formula	system	functional	remark	result
low-density a-InGaZnO4 model with ρ = 4.75 g·cm⁻³	O atom (bonded to 1 In and 2 Ga at 1.83 to 2.23 Å), defect-free, melt-quenched sample 6	HSE06 on r2SCAN geometries	such values missed their lab check; a learned potential made the glass	quadrupole coupling C_Q of ¹⁷O 5.77 MHz
amorphous phase of In-Ga-Zn-O with 2:1:1 cation stoichiometry	O atom (bonded to 2 In, 1 Ga and 1 Zn at 1.87 to 2.24 Å), defect-free, melt-quenched sample 7	LAK on r2SCAN geometries	such values missed their lab check; a learned potential made the glass	quadrupole coupling C_Q of ¹⁷O -2.54 MHz
amorphous In-Ga-Zn oxide (In:Ga:Zn = 5:1:3)	O atom (bonded to 1 In, 1 Ga and 1 Zn at 1.86 to 2.13 Å), defect-free, quenched sample 4	r2SCAN	such values missed their lab check; a learned potential made the glass	quadrupole coupling C_Q of ¹⁷O 4.72 MHz; field-gradient asymmetry η 0.49
amorphous In-Ga-Zn oxide (In:Ga:Zn = 1:2:1)	O atom (bonded to 1 Ga and 2 Zn; 2.12 Å from the defect) at an O vacancy (charge +2; the missing O was bonded to 1 In and 2 Ga; nearest metals In at 1.8 Å, Ga at 2.1 Å, Ga at 2.9 Å, Zn at 3.2 Å and Ga at 3.3 Å)	r2SCAN	such values missed their lab check; a learned potential made the glass	quadrupole coupling C_Q of ¹⁷O -2.37 MHz; field-gradient asymmetry η 0.59
amorphous phase of In-Ga-Zn-O with 5:1:6 cation stoichiometry	O atom (of a hydroxyl; neighbours Zn at 2.02 Å (which has 4 O), In at 2.13 Å (5 O), In at 2.52 Å (6 O); H at 1.014 Å; 1.01 Å from the defect) at interstitial H (charge +1; as a hydroxyl; nearest metals Zn at 2.5 Å, In at 2.5 Å, Ga at 2.6 Å, Zn at 2.7 Å and Zn at 3.0 Å)	LAK on r2SCAN geometries	such values missed their lab check; a learned potential made the glass; includes a lasting rearrangement of the glass; the sign means little, as η is near 1	quadrupole coupling C_Q of ¹⁷O -3.61 MHz; field-gradient asymmetry η 0.90
Ga-Zn-O in the amorphous phase (Ga:Zn at. ratio 2:1)	O atom (bonded to 3 Ga; 3.01 Å from the defect) at interstitial H (charge +1; as a hydroxyl; nearest metals Zn at 2.3 Å, Ga at 2.4 Å, Zn at 2.6 Å, Zn at 2.8 Å and Ga at 3.1 Å)	HSE06 on r2SCAN geometries	such values missed their lab check; a learned potential made the glass	quadrupole coupling C_Q of ¹⁷O 5.09 MHz
amorphous Ga2O3	O atom (bonded to 3 Ga; 3.17 Å from the defect) at interstitial H (charge +1; as a hydroxyl; nearest metals Ga at 2.4 Å, Ga at 2.6 Å, Ga at 2.6 Å, Ga at 3.1 Å and Ga at 3.4 Å)	r2SCAN	such values missed their lab check; a learned potential made the glass; includes a lasting rearrangement of the glass	quadrupole coupling C_Q of ¹⁷O 5.06 MHz; field-gradient asymmetry η 0.07
In-Ga-O in the amorphous phase (In:Ga at. ratio 3:1)	O atom (bonded to 2 In and 1 Ga; 3.13 Å from the defect) at an O vacancy (charge +2; the missing O was bonded to 2 In and 1 Ga; nearest metals In at 2.1 Å, Ga at 2.4 Å, In at 2.8 Å, In at 3.1 Å and In at 3.5 Å)	HSE06 on r2SCAN geometries	such values missed their lab check; a learned potential made the glass; includes a lasting rearrangement of the glass	quadrupole coupling C_Q of ¹⁷O 4.66 MHz
amorphous phase of In-Ga-Zn-O with 1:1:4 cation stoichiometry	O atom (bonded to 1 Ga and 3 Zn; 3.57 Å from the defect) at interstitial H (charge -1; as H on metal; nearest metals Zn at 1.6 Å, Zn at 1.9 Å, Zn at 2.6 Å, Zn at 2.8 Å and Zn at 2.9 Å)	r2SCAN	such values missed their lab check; a learned potential made the glass; usually not the lowest form at this charge; includes a lasting rearrangement of the glass; the sign means little, as η is near 1	quadrupole coupling C_Q of ¹⁷O -1.86 MHz; field-gradient asymmetry η 0.94
amorphous phase of In-Ga-Zn-O with 1:1:2 cation stoichiometry	O atom (bonded to 2 In and 2 Zn; 3.82 Å from the defect) at interstitial H (charge +1; as a hydroxyl; nearest metals Zn at 2.5 Å, Zn at 2.6 Å, Zn at 2.6 Å, Zn at 2.9 Å and Zn at 3.0 Å)	r2SCAN	such values missed their lab check; a learned potential made the glass; includes a lasting rearrangement of the glass	quadrupole coupling C_Q of ¹⁷O 1.68 MHz; field-gradient asymmetry η 0.59
In-Ga-O in the amorphous phase (In:Ga at. ratio 2:1)	O atom (bonded to 1 In and 2 Ga at 1.85 to 2.12 Å), defect-free, melt-quenched sample 1	r2SCAN with semicore states	such values missed their lab check; a learned potential made the glass	quadrupole coupling C_Q of ¹⁷O 6.02 MHz
amorphous phase of In-Ga-Zn-O with 3:1:2 cation stoichiometry	O atom (bonded to 3 In and 1 Ga; to 2 In and 2 Ga without the defect; 3.56 Å from the defect) at interstitial H (charge -1; as H on metal; nearest metals Zn at 1.7 Å, Zn at 1.7 Å, In at 3.0 Å, In at 3.2 Å and Ga at 3.3 Å)	HSE06 on r2SCAN geometries	such values missed their lab check; a learned potential made the glass; the structure isn't a minimum in HSE06; usually not the lowest form at this charge; includes a lasting rearrangement of the glass	quadrupole coupling C_Q of ¹⁷O 3.19 MHz
amorphous phase of In-Ga-Zn-O with 1:4:1 cation stoichiometry	O atom (bonded to 2 In, 1 Ga and 1 Zn at 2.03 to 2.21 Å), defect-free, melt-quenched sample 2	r2SCAN with semicore states	such values missed their lab check; a learned potential made the glass	quadrupole coupling C_Q of ¹⁷O -3.51 MHz